Relaxed structures from a DFT study of SiH2Cl2 adsorbed on Si-terminated tetragonal WSi2(112) precovered with 14.5 F per nm²

They can include metastable forms and reference structures, such as a clean host or a free molecule. Learned potentials proposed many of the starting structures, and made any amorphous part.

A slab (Cl2F18H2Si61W24), relaxed in rev-vdW-DF2 with the first 48 atoms held:
107
Lattice="12.8777 0 0 -3.2607 9.6582 0 0 0 27.5" pbc="T T F"
Si 3.079 3.092 6
Si 9.518 3.092 6
Si -0.154 6.311 6
Si 6.285 6.311 6
Si 3.051 9.531 6
Si 9.49 9.531 6
Si 5.51 2.3 6.67
Si 11.949 2.3 6.67
Si 2.276 5.519 6.67
Si 8.715 5.519 6.67
Si -0.957 8.739 6.67
Si 5.482 8.739 6.67
W 1.479 1.485 7.322
W 7.918 1.485 7.322
W 4.685 4.705 7.322
W 11.124 4.705 7.322
W 1.451 7.924 7.322
W 7.89 7.924 7.322
Si 3.887 0.671 7.973
Si 10.326 0.671 7.973
Si 0.654 3.89 7.973
Si 7.093 3.89 7.973
Si 3.86 7.109 7.973
Si 10.299 7.109 7.973
Si 3.085 3.098 8.643
Si 9.524 3.098 8.643
Si -0.148 6.317 8.643
Si 6.29 6.317 8.643
Si 3.057 9.537 8.643
Si 9.496 9.537 8.643
W 5.493 2.283 9.294
W 11.932 2.283 9.294
W 2.26 5.503 9.294
W 8.699 5.503 9.294
W -0.973 8.722 9.294
W 5.465 8.722 9.294
Si 1.462 1.468 9.946
Si 7.901 1.468 9.946
Si 4.668 4.688 9.946
Si 11.107 4.688 9.946
Si 1.435 7.907 9.946
Si 7.874 7.907 9.946
Si 3.893 0.676 10.616
Si 10.332 0.676 10.616
Si 0.66 3.896 10.616
Si 7.099 3.896 10.616
Si 3.866 7.115 10.616
Si 10.304 7.115 10.616
W 3.064 3.077 11.196
W 9.503 3.061 11.217
W 3.044 9.536 11.235
W 9.482 9.512 11.245
W -0.177 6.321 11.285
W 6.27 6.295 11.252
Si 11.976 2.225 12.028
Si 5.5 2.297 11.987
Si 2.268 5.507 11.965
Si 8.665 5.483 11.987
Si 5.44 8.698 12.007
Si -1.024 8.762 12.054
Si 1.52 1.525 12.543
Si 7.835 7.908 12.518
Si 1.467 7.985 12.544
Si 11.007 4.59 12.65
Si 7.886 1.504 12.652
Si 4.618 4.617 12.747
W 3.829 7.12 13.128
W 3.962 0.731 13.199
W 10.343 0.691 13.202
W 0.731 3.946 13.216
W 7.14 3.926 13.233
W 10.28 7.175 13.245
Si 3.087 3.028 13.766
Si 9.507 3.066 13.786
Si -0.414 6.053 13.764
Si 3.096 9.445 13.808
Si 6.029 6.185 13.867
Si 8.749 8.867 14.472
Si 8.595 0.163 14.965
F 2.731 6.407 15.021
F 2.633 0.065 15.066
Si 11.547 1.734 15.086
F -0.333 3.086 15.056
F 9.43 6.046 15.075
Si -1.264 8.193 15.091
F 0.283 7.492 15.196
F 6.049 2.849 15.264
Si 1.875 4.986 15.305
F 0.067 0.717 15.393
Si 5.016 1.555 15.426
Si 8.224 4.905 15.38
F 8.296 8.339 15.926
F 8.301 1.352 16.013
F 5.414 8.558 15.964
F 2.992 4.268 16.206
F 5.818 0.49 16.344
F 9.017 3.967 16.415
F 0.797 5.314 16.442
F 7.293 5.719 16.407
F 3.943 2.004 16.518
F 11.018 1.854 16.576
F -1.748 8.046 16.594
H 4.811 6.079 16.712
Si 4.702 6.412 18.147
Cl 2.868 7.314 18.416
H 5.759 7.324 18.636
Cl 4.792 4.654 19.206

A slab (Cl2F18H2Si61W24), relaxed in rev-vdW-DF2 with the first 48 atoms held:
107
Lattice="12.8777 0 0 -3.2607 9.6582 0 0 0 27.5" pbc="T T F"
Si 3.079 3.092 6
Si 9.518 3.092 6
Si -0.154 6.311 6
Si 6.285 6.311 6
Si 3.051 9.531 6
Si 9.49 9.531 6
Si 5.51 2.3 6.67
Si 11.949 2.3 6.67
Si 2.276 5.519 6.67
Si 8.715 5.519 6.67
Si -0.957 8.739 6.67
Si 5.482 8.739 6.67
W 1.479 1.485 7.322
W 7.918 1.485 7.322
W 4.685 4.705 7.322
W 11.124 4.705 7.322
W 1.451 7.924 7.322
W 7.89 7.924 7.322
Si 3.887 0.671 7.973
Si 10.326 0.671 7.973
Si 0.654 3.89 7.973
Si 7.093 3.89 7.973
Si 3.86 7.109 7.973
Si 10.299 7.109 7.973
Si 3.085 3.098 8.643
Si 9.524 3.098 8.643
Si -0.148 6.317 8.643
Si 6.29 6.317 8.643
Si 3.057 9.537 8.643
Si 9.496 9.537 8.643
W 5.493 2.283 9.294
W 11.932 2.283 9.294
W 2.26 5.503 9.294
W 8.699 5.503 9.294
W -0.973 8.722 9.294
W 5.465 8.722 9.294
Si 1.462 1.468 9.946
Si 7.901 1.468 9.946
Si 4.668 4.688 9.946
Si 11.107 4.688 9.946
Si 1.435 7.907 9.946
Si 7.874 7.907 9.946
Si 3.893 0.676 10.616
Si 10.332 0.676 10.616
Si 0.66 3.896 10.616
Si 7.099 3.896 10.616
Si 3.866 7.115 10.616
Si 10.304 7.115 10.616
W 9.496 3.089 11.226
W -0.177 6.308 11.215
W 9.486 9.514 11.234
W 3.066 3.078 11.309
W 6.306 6.298 11.296
W 3.05 9.538 11.282
Si 11.865 2.323 11.913
Si -0.943 8.673 11.944
Si 5.478 2.272 12.055
Si 2.201 5.506 12.126
Si 8.739 5.457 12.067
Si 5.462 8.71 12.099
Si 7.939 1.512 12.508
Si 4.659 4.674 12.545
Si 1.448 7.895 12.503
Si 7.97 7.937 12.543
Si 1.415 1.382 12.588
Si 11.134 4.745 12.552
W 0.579 3.854 13.136
W 3.859 7.113 13.144
W 3.881 0.665 13.213
W 10.384 0.705 13.21
W 10.403 7.144 13.195
W 7.147 3.933 13.267
Si 9.482 9.448 13.811
Si 5.954 6.113 13.944
Si 2.645 2.841 14.028
Si 2.839 9.208 13.969
Si -0.708 2.205 14.505
Si 9.021 2.357 14.467
Si -0.479 5.725 14.511
Si -0.708 8.614 14.613
F 0.467 7.237 15.036
F 6.844 0.457 15.123
F 6.138 2.935 15.082
Si 8.531 4.954 15.093
F 9.36 6.413 15.072
Si 4.841 1.865 15.158
F 6.905 7.295 15.165
F 9.959 4.057 15.286
F 3.802 3.347 15.381
Si 6.859 9.064 15.377
Si 3.383 6.597 15.606
F 2.276 5.453 15.888
F 8.627 2.117 16.011
F -0.962 5.507 16.036
F 11.962 2.207 16.098
F -1.148 8.848 16.142
F 8.142 9.082 16.35
F 4.677 6.037 16.411
F 5.621 9.047 16.371
F 2.861 7.812 16.524
F 7.948 4.991 16.568
F 4.872 1.426 16.675
Cl 1.819 1.875 17.642
H 0.524 4.453 17.919
Si 1.407 3.586 18.728
Cl 3.161 4.575 19.121
H 0.805 3.154 20.011

A slab (Cl2F18H2Si61W24), relaxed in rev-vdW-DF2 with the first 48 atoms held:
107
Lattice="12.8777 0 0 -3.2607 9.6582 0 0 0 27.5" pbc="T T F"
Si 3.079 3.092 6
Si 9.518 3.092 6
Si -0.154 6.311 6
Si 6.285 6.311 6
Si 3.051 9.531 6
Si 9.49 9.531 6
Si 5.51 2.3 6.67
Si 11.949 2.3 6.67
Si 2.276 5.519 6.67
Si 8.715 5.519 6.67
Si -0.957 8.739 6.67
Si 5.482 8.739 6.67
W 1.479 1.485 7.322
W 7.918 1.485 7.322
W 4.685 4.705 7.322
W 11.124 4.705 7.322
W 1.451 7.924 7.322
W 7.89 7.924 7.322
Si 3.887 0.671 7.973
Si 10.326 0.671 7.973
Si 0.654 3.89 7.973
Si 7.093 3.89 7.973
Si 3.86 7.109 7.973
Si 10.299 7.109 7.973
Si 3.085 3.098 8.643
Si 9.524 3.098 8.643
Si -0.148 6.317 8.643
Si 6.29 6.317 8.643
Si 3.057 9.537 8.643
Si 9.496 9.537 8.643
W 5.493 2.283 9.294
W 11.932 2.283 9.294
W 2.26 5.503 9.294
W 8.699 5.503 9.294
W -0.973 8.722 9.294
W 5.465 8.722 9.294
Si 1.462 1.468 9.946
Si 7.901 1.468 9.946
Si 4.668 4.688 9.946
Si 11.107 4.688 9.946
Si 1.435 7.907 9.946
Si 7.874 7.907 9.946
Si 3.893 0.676 10.616
Si 10.332 0.676 10.616
Si 0.66 3.896 10.616
Si 7.099 3.896 10.616
Si 3.866 7.115 10.616
Si 10.304 7.115 10.616
W 3.063 3.077 11.198
W 9.504 3.061 11.22
W 6.27 6.296 11.249
W 3.043 9.536 11.233
W 9.481 9.513 11.245
W -0.177 6.32 11.288
Si 11.976 2.228 12.03
Si 5.5 2.294 11.985
Si 2.27 5.511 11.964
Si 8.666 5.482 11.987
Si 5.441 8.702 12.002
Si -1.027 8.758 12.055
Si 1.517 1.523 12.544
Si 7.836 7.909 12.518
Si 1.466 7.986 12.543
Si 7.888 1.503 12.658
Si 4.619 4.619 12.739
Si 11.01 4.59 12.654
W 3.831 7.126 13.125
W 3.962 0.727 13.198
W 10.343 0.69 13.203
W 7.137 3.924 13.227
W 0.739 3.951 13.221
W 10.277 7.173 13.249
Si 3.092 3.021 13.758
Si 9.504 3.069 13.794
Si -0.41 6.054 13.774
Si 3.094 9.453 13.803
Si 6.029 6.185 13.858
Si 8.745 8.867 14.475
Si 8.601 0.13 14.966
F 2.729 6.462 15.01
F 2.646 0.044 15.071
Si 11.55 1.742 15.083
F -0.324 3.09 15.054
F 9.408 6.04 15.088
Si -1.277 8.184 15.101
F 0.259 7.45 15.223
F 6.042 2.859 15.258
Si 1.952 4.995 15.293
F 0.068 0.721 15.394
Si 5.004 1.569 15.416
Si 8.183 4.917 15.38
F 8.292 8.345 15.93
F 5.39 8.492 15.922
F 8.314 1.3 16.035
F 3.154 4.37 16.159
F 5.805 0.519 16.346
F 8.936 3.977 16.441
F 7.218 5.742 16.368
F 3.92 2.022 16.501
F 0.885 5.247 16.459
F 11.02 1.872 16.573
F -1.763 8.054 16.605
H 4.958 6.026 17.561
Cl 2.632 7.571 18.273
Si 4.467 6.759 18.748
Cl 5.796 8.248 19.222
H 4.287 5.892 19.936

A slab (Cl2F18H2Si61W24), relaxed in rev-vdW-DF2 with the first 48 atoms held:
107
Lattice="12.8777 0 0 -3.2607 9.6582 0 0 0 27.5" pbc="T T F"
Si 3.079 3.092 6
Si 9.518 3.092 6
Si -0.154 6.311 6
Si 6.285 6.311 6
Si 3.051 9.531 6
Si 9.49 9.531 6
Si 5.51 2.3 6.67
Si 11.949 2.3 6.67
Si 2.276 5.519 6.67
Si 8.715 5.519 6.67
Si -0.957 8.739 6.67
Si 5.482 8.739 6.67
W 1.479 1.485 7.322
W 7.918 1.485 7.322
W 4.685 4.705 7.322
W 11.124 4.705 7.322
W 1.451 7.924 7.322
W 7.89 7.924 7.322
Si 3.887 0.671 7.973
Si 10.326 0.671 7.973
Si 0.654 3.89 7.973
Si 7.093 3.89 7.973
Si 3.86 7.109 7.973
Si 10.299 7.109 7.973
Si 3.085 3.098 8.643
Si 9.524 3.098 8.643
Si -0.148 6.317 8.643
Si 6.29 6.317 8.643
Si 3.057 9.537 8.643
Si 9.496 9.537 8.643
W 5.493 2.283 9.294
W 11.932 2.283 9.294
W 2.26 5.503 9.294
W 8.699 5.503 9.294
W -0.973 8.722 9.294
W 5.465 8.722 9.294
Si 1.462 1.468 9.946
Si 7.901 1.468 9.946
Si 4.668 4.688 9.946
Si 11.107 4.688 9.946
Si 1.435 7.907 9.946
Si 7.874 7.907 9.946
Si 3.893 0.676 10.616
Si 10.332 0.676 10.616
Si 0.66 3.896 10.616
Si 7.099 3.896 10.616
Si 3.866 7.115 10.616
Si 10.304 7.115 10.616
W 3.059 3.066 11.197
W -0.17 6.321 11.215
W 3.039 9.517 11.249
W 9.49 9.519 11.23
W 9.523 3.106 11.314
W 6.277 6.305 11.288
Si 2.266 5.507 11.945
Si 5.479 2.287 11.975
Si 8.685 5.507 12.023
Si 5.453 8.686 12.037
Si 11.984 2.254 12.057
Si -1.033 8.757 12.05
Si 11.183 4.745 12.536
Si 7.867 7.95 12.505
Si 7.841 1.447 12.62
Si 1.524 1.514 12.585
Si 1.437 7.9 12.619
Si 4.547 4.572 12.704
W 3.822 7.098 13.124
W 3.97 0.664 13.208
W 10.375 0.706 13.222
W 7.113 3.913 13.223
W 0.715 3.993 13.184
W 10.26 7.16 13.17
Si 3.028 2.989 13.806
Si -0.279 6.315 13.771
Si 3.149 9.449 13.836
Si 9.316 2.887 13.9
Si 5.915 6.09 13.882
Si 8.922 8.897 14.438
Si 8.648 0.211 15.001
F -0.308 3.175 15.043
Si -0.011 8.647 14.955
Si 11.722 1.721 15.062
F 6.02 2.911 15.102
Si 8.116 5.209 15.128
F 9.539 6.091 15.075
F 2.832 6.309 15.063
F 0.331 0.87 15.153
F 10.096 3.663 15.15
Si 1.728 5.074 15.321
Si 4.979 1.592 15.36
F 7.159 6.63 15.352
F -1.315 8.681 15.903
F 8.401 1.46 16.014
F 1.102 8.21 16.034
F 5.429 8.634 16.032
F 8.644 8.563 15.995
F 5.923 0.699 16.323
F 0.604 5.652 16.32
F 2.555 4.196 16.371
F 3.973 2.138 16.477
H 5.064 5.459 16.531
F 11.277 1.699 16.584
F 8.061 4.671 16.618
Si 5.094 5.86 17.969
H 6.276 6.691 18.287
Cl 3.391 6.937 18.349
Cl 5.145 4.144 19.082

A slab (F18Si60W24), relaxed in rev-vdW-DF2 with the first 48 atoms held:
102
Lattice="12.8777 0 0 -3.2607 9.6582 0 0 0 27.5" pbc="T T F"
Si 3.079 3.092 6
Si 9.518 3.092 6
Si -0.154 6.311 6
Si 6.285 6.311 6
Si 3.051 9.531 6
Si 9.49 9.531 6
Si 5.51 2.3 6.67
Si 11.949 2.3 6.67
Si 2.276 5.519 6.67
Si 8.715 5.519 6.67
Si -0.957 8.739 6.67
Si 5.482 8.739 6.67
W 1.479 1.485 7.322
W 7.918 1.485 7.322
W 4.685 4.705 7.322
W 11.124 4.705 7.322
W 1.451 7.924 7.322
W 7.89 7.924 7.322
Si 3.887 0.671 7.973
Si 10.326 0.671 7.973
Si 0.654 3.89 7.973
Si 7.093 3.89 7.973
Si 3.86 7.109 7.973
Si 10.299 7.109 7.973
Si 3.085 3.098 8.643
Si 9.524 3.098 8.643
Si -0.148 6.317 8.643
Si 6.29 6.317 8.643
Si 3.057 9.537 8.643
Si 9.496 9.537 8.643
W 5.493 2.283 9.294
W 11.932 2.283 9.294
W 2.26 5.503 9.294
W 8.699 5.503 9.294
W -0.973 8.722 9.294
W 5.465 8.722 9.294
Si 1.462 1.468 9.946
Si 7.901 1.468 9.946
Si 4.668 4.688 9.946
Si 11.107 4.688 9.946
Si 1.435 7.907 9.946
Si 7.874 7.907 9.946
Si 3.893 0.676 10.616
Si 10.332 0.676 10.616
Si 0.66 3.896 10.616
Si 7.099 3.896 10.616
Si 3.866 7.115 10.616
Si 10.304 7.115 10.616
W 9.496 3.089 11.226
W -0.177 6.309 11.214
W 9.485 9.514 11.232
W 3.068 3.079 11.308
W 6.305 6.298 11.297
W 3.052 9.538 11.282
Si 11.864 2.325 11.914
Si -0.944 8.672 11.945
Si 5.482 2.27 12.053
Si 2.201 5.512 12.121
Si 8.738 5.455 12.069
Si 5.463 8.711 12.103
Si 7.942 1.512 12.513
Si 4.66 4.674 12.546
Si 1.447 7.896 12.505
Si 7.969 7.935 12.541
Si 1.41 1.38 12.6
Si 11.135 4.745 12.552
W 0.581 3.86 13.13
W 3.859 7.114 13.146
W 3.881 0.665 13.204
W 10.388 0.705 13.215
W 10.403 7.143 13.196
W 7.145 3.932 13.27
Si 9.481 9.438 13.807
Si 5.954 6.113 13.946
Si 2.663 2.862 13.996
Si 2.836 9.208 13.97
Si -0.658 2.185 14.508
Si 9.026 2.355 14.475
Si -0.483 5.723 14.516
Si -0.709 8.628 14.618
F 6.817 0.465 15.137
F 6.11 2.933 15.095
Si 8.531 4.946 15.097
F 9.363 6.402 15.073
F 0.443 7.266 15.065
Si 4.825 1.85 15.159
F 6.903 7.287 15.163
F 9.959 4.039 15.285
F 3.758 3.329 15.395
Si 6.854 9.06 15.376
Si 3.372 6.598 15.609
F 2.254 5.467 15.892
F 8.62 2.108 16.016
F -0.959 5.492 16.038
F 12.144 2.14 16.111
F -1.16 8.931 16.133
F 4.654 6.024 16.423
F 5.606 9.037 16.358
F 8.129 9.075 16.356
F 2.863 7.824 16.52
F 7.951 4.982 16.572
F 4.809 1.416 16.679
